| formula | symmetry | theory | bulk modulus B [GPa] |
|---|---|---|---|
| MoNi₂Si₃ | R3m, rhombohedral | MACE-MPA-0 (machine-learned potential) | 173 |
| Ir2CuPd | F222 | PBEsol | 286 |
| LaSc₂Ga₄ | Immm, orthorhombic | PET-MAD-S 1.6 (machine-learned potential) | 67 |
| Mn₂Fe₅Co | P3m1, trigonal | MACE-MPA-0 (machine-learned potential) | 184 |
| TiV₅Co₅Ir | Cm, monoclinic | PET-OMat-S (machine-learned potential) | 186 |
| VPd11 | Cmmm | PBEsol | 210 |
| CaMg₂P₂O₈ | P-3, trigonal | PBEsol | 87 |
| SrY₄Rh₅ | P4/mmm, tetragonal | MACE-MPA-0 (machine-learned potential) | 91 |